Simulation summary

[AM05] ordered In0.75Sc0.25N [P-43m]: V/N = 15 A^3/atom
[PBE] Cd4SSeTe2 [Pmm2]: V/N = 26 A^3/atom
[RPBE] ordered MnP0.5As0.5 [P-6m2] (remark: doubtful): V/N = 15 A^3/atom
[PBE] MoSiC2 [P3m1]: V/N = 12 A^3/atom
[PBE+D3(BJ)] GaSb (gallium antimonide) [Fm-3m]: V/N = 24 A^3/atom
[LDA] Tl2InSbS4 [I-42m]: V/N = 26 A^3/atom
[MACE-MPA-0 (machine-learned potential)] ZrTi3Mo4Si8 [C2], uniaxial [100] strain of -1.5% (remark: doubtful: it relaxed to a cell whose proportions differ from the given one's by over 8%): V/N = 16 A^3/atom
[r2SCAN+D3(BJ)] CdPSe3 [R-3], +2% (0001) biaxial strain: V/N = 25 A^3/atom